Calculated properties

Task: estimate the r²SCAN+rVV10 result for TiMn4In (space group F-43m) (remark: doubtful).
Answer: magnetic moment 2.1 μ_B/atom

Task: estimate the PBEsol+SOC result for the Mn-Ti-Zr compound MnTiZr$_{6}$ (space group P-6m2).
Answer: magnetic moment 0.5 μ_B/atom

Q: What does WC give for the Sc-Pt-Co compound ScPtCo$_{2}$ (space group P4/mmm) (moments aligned ↑↑↓↓)?
A: The magnetic moment is 0.0 μ_B/atom.

Q: What does r2SCAN meta-GGA give for SrCoF$_{4}$ (strontium cobalt fluoride) (space group Cmcm)?
A: The magnetic moment is 0.5 μ_B/atom.

Task: estimate the r2SCAN meta-GGA result for Li$_{4}$MnVAs$_{3}$O$_{12}$ (space group P1).
Answer: magnetic moment 0.3 μ_B/atom

Q: What does DFT (PBEsol) give for Fe$_{2}$PdPtTe$_{8}$ (iron palladium platinum telluride) (space group C2/m) (biaxially strained by +2% in the (001) plane, cell otherwise fixed)?
A: The magnetic moment is 0.2 μ_B/atom.

Task: estimate the DFT (PBEsol) result for the Nb-Mn-Al compound NbMnAl (space group P6$_{3}$/mmc) (collinear AFM, moments changing sign from one (0001) plane to the next).
Answer: magnetic moment 0.0 μ_B/atom

Task: estimate the SOGGA result for α-nickel(II) molybdate (ε$_{biax}$ = +2.4% in the (001) plane).
Answer: magnetic moment 0.3 μ_B/atom

Q: What does WC give for Fe5Sn (space group Cmmm) (on the lattice of Fe5Ge)?
A: The magnetic moment is 1.7 μ_B/atom.

Q: What does r2SCAN meta-GGA give for HfMnCrO$_{6}$ (hafnium manganese chromium oxide) (space group P312)?
A: The magnetic moment is 0.6 μ_B/atom.

Q: What does HSE06 hybrid DFT give for BaLaMn$_{2}$S$_{5}$ (barium lanthanum manganese sulfide) (space group P4/mmm) (ε$_{biax}$ = +0.75% in the (001) plane)?
A: The magnetic moment is 1.0 μ_B/atom.

Q: What does HSE06 hybrid DFT give for Y4Co3Pt (space group P4/mmm)?
A: The magnetic moment is 0.2 μ_B/atom.